Simulation summary

[r2SCAN on HSE06 geometries] monoclinic ZrO2 in P21/c, Cl on O's site next to Ta on Zr's site, charge +1, spin 1/2, on the O site with 3 Zr at a mean 2.09 Å, about C1 symmetry, nucleus: Ta with 6 O at 2.03 to 2.20 Å and 1 Cl at 2.37 Å, part of the defect and with the most spin (remark: transition-metal guests' couplings missed their lab check; the orbital term is left out, and may be large; the isotropic part lacks core polarization; in a test radical the isotropic part was over 25% off the all-electron value): A_dip(¹⁸¹Ta) (A∥ = A_iso + 2A_dip) = 39.3 MHz